| Compound | Space group | Case | Functional | Remark | Formation energy [eV] |
|---|---|---|---|---|---|
| SnGeSi6 | P3m1 | neutral Ge-on-Sn antisite, 32-atom cell, from the pure elements | PBEsol | - | -0.50 |
| Ni14GaAl | P4/mmm | neutral Ni vacancy (site 4 of 5), 32-atom cell, from the pure elements | PET-OMat-S (machine-learned potential) | - | 1.68 |
| C1 Ge2 Si1 | No. 6 | neutral native carbon interstitial (C_i), supercell size: 24 atoms, reference: pure elements | r2SCAN | - | 2.60 |
| Hf2 Se5 Sn1 Te1 | No. 8 | neutral vacancy on the selenium sublattice (VSe) (site 4 of 5), supercell size: 27 atoms, reference: pure elements | PET-MAD-S 1.6+D3(BJ) (machine-learned potential) | - | 1.88 |
| Ga1 In5 P4 Sb2 | No. 8 | neutral native antimony interstitial (Sb_i), supercell size: 36 atoms, reference: pure elements | LDA | doubtful: it includes the strain energy of another functional's geometry | 1.84 |
| Bi2 Br7 Cs1 | No. 2 | neutral native bromine interstitial (Br_i), supercell size: 40 atoms, reference: pure elements | PBEsol | - | 0.69 |
| Al1 As2 B6 P5 | No. 8 | neutral antisite aluminum on the phosphorus sublattice (AlP) (site 2 of 5), supercell size: 42 atoms, reference: pure elements | HSE06 | doubtful: it includes the strain energy of another functional's geometry | 1.98 |
| Cd2 Mg3 O8 Zn3 | No. 156 | neutral antisite zinc on the magnesium sublattice (ZnMg) (site 3 of 3), supercell size: 48 atoms, reference: pure elements | PBEsol | - | 2.35 |
| Ti4Rh3 | R-3 | neutral Rh vacancy, 28-atom cell, Rh-rich | SevenNet-l3i5 (machine-learned potential) | - | 2.30 |
| Cu2 Fe1 Sc8 | No. 12 | neutral antisite iron on the copper sublattice (FeCu), supercell size: 33 atoms, reference: pure elements | vdW-DF2 | doubtful: it includes the strain energy of another functional's geometry | 0.18 |
| Bi2 Ge2 S1 Te4 | No. 160 | neutral vacancy on the germanium sublattice (VGe) (next to 3 Te), supercell size: 36 atoms, reference: pure elements | SevenNet-l3i5 (machine-learned potential) | doubtful: it includes the strain energy of another functional's geometry | 0.28 |
| TaWSe3Te | P-6m2 | neutral Se vacancy (site 3 of 3), 36-atom cell, from the pure elements | rev-vdW-DF2 | - | 3.63 |
| Ga1 Mg4 Pt2 Si1 | No. 187 | neutral antisite platinum on the gallium sublattice (PtGa), supercell size: 32 atoms, reference: pure elements | optB88-vdW | doubtful: it includes the strain energy of another functional's geometry | 0.90 |
| CsRbHgSn | Amm2 | neutral Cs-on-Rb antisite, 32-atom cell, from the pure elements | PBEsol | - | -0.10 |
| Al5 In2 P3 Sb4 | No. 8 | neutral vacancy on the antimony sublattice (VSb) (site 2 of 4), supercell size: 42 atoms, reference: pure elements | r²SCAN+D4 | doubtful: it includes the strain energy of another functional's geometry | 3.79 |
| Bi3 Ca1 Mg3 | No. 148 | neutral antisite calcium on the magnesium sublattice (CaMg), supercell size: 28 atoms, reference: pure elements | r2SCAN | doubtful: it includes the strain energy of another functional's geometry | -0.41 |
| Ga1 In1 La1 Y1 | No. 99 | neutral antisite indium on the lanthanum sublattice (InLa), supercell size: 32 atoms, reference: pure elements | MS1 | doubtful: it includes the strain energy of another functional's geometry | 0.51 |
| La2 Pd3 Zn6 | No. 157 | neutral vacancy on the lanthanum sublattice (VLa), supercell size: 33 atoms, reference: pure elements | PET-MAD-S 1.6 (machine-learned potential) | - | 3.43 |
| N8 Ta1 Y3 Zr3 | No. 166 | neutral vacancy on the zirconium sublattice (VZr), supercell size: 30 atoms, reference: pure elements | HSE06 | doubtful: it includes the strain energy of another functional's geometry | 6.71 |
| Ge3SiC4 | P-6m2 | neutral Ge vacancy (site 2 of 2), 32-atom cell, from the pure elements | r²SCAN+D3(BJ) | - | 5.06 |
| Br1 Ga2 I1 Te2 | No. 8 | neutral antisite iodine on the bromine sublattice (IBr), supercell size: 36 atoms, reference: pure elements | rVV10 | - | 0.30 |
| Mn3Sn2S2 | R-3m | neutral Sn vacancy (6-fold site), 28-atom cell, from the pure elements | PBEsol | - | 2.94 |
| Hf4 S1 Se9 Ta1 | No. 1 | neutral vacancy on the hafnium sublattice (VHf) (site 2 of 4), supercell size: 30 atoms, reference: pure elements | HSE06+D3(BJ) | doubtful: it includes the strain energy of another functional's geometry | 6.06 |
| P3 Ti5 | No. 193 | neutral antisite titanium on the phosphorus sublattice (TiP), 32-site supercell, μ_P at the P-rich limit | r²SCAN+D3(BJ)-ATM | - | 5.88 |